Simulation summary

According to DFT-r2SCAN, ordered CdTe0.75Se0.25 [Pmn21] has a lowest E_f (antisite pair) of 3.83 eV.
At the r2SCAN+U level, La4Co3AlO12 [R-3c] shows a V/N of 11 A^3/atom.
According to DFT-r2SCAN, the (131) surface of YThSi2 [Cmcm] has a work function of 3.5 eV.
At the r2SCAN+rVV10 level, CuAlF6 [P21/c] shows a compression modulus of 58 GPa.
At the DFT-r2SCAN level, a (100) slab of Ag3TaS4 [P-43m] shows a specific surface energy of 0.3 J/m².
According to DFT-HSE06, Ca20Si8O33(CO3)3 [P1] has a calculated band gap of 5.1 eV.
At the DFT-r2SCAN level, CsSn2Ge3 [C2/m] shows an E_f of 0.0 eV atom⁻¹.
According to DFT-r2SCAN, TaWCoTl [I4/mmm] has a shear modulus of 70 GPa and a Young's modulus of 179 GPa.
According to DFT-PBEsol, a (20-21) slab of ZrCoSi [P-62m] (spin-restricted) has a work function of 4.1 eV.
According to DFT-r2SCAN, KMo2O4 [P-1] has a calculated band gap of 0.3 eV.
At the DFT-r2SCAN level, Rb2CaHfO4 [P2/c] shows a calculated density of 5.88 g/cm3, a ΔE vs. competing phases of 17 meV atom⁻¹ and a cohesive energy per atom of 5.48 eV atom⁻¹.
At the r2SCAN+rVV10 level, SbSiTe3 [R-3] shows a calculated density of 5.46 g/cm3, a ΔE vs. competing phases of -25 meV atom⁻¹ and a cohesive energy per atom of 3.16 eV atom⁻¹.